O vacancy holding one H in amorphous In-Ga-Sn-Zn oxide (In:Ga:Sn:Zn = 2:1:1:2), charge 0, with H bonded to Sn at 1.87 Å, In at 2.09 Å, and 2.55 Å from the nearest O
functional: r²SCAN
remark: a learned potential made the glass
H Bader charge: -0.47 e

amorphous In-Ga-Zn oxide (In:Ga:Zn = 2:2:1), O atom (bonded to 3 In and 1 Ga at 1.97 to 2.33 Å), defect-free, quenched sample 6
functional: LAK on r²SCAN geometries
remark: such values missed their lab check; a learned potential made the glass
nuclear quadrupole coupling constant C_Q of ¹⁷O: -2.18 MHz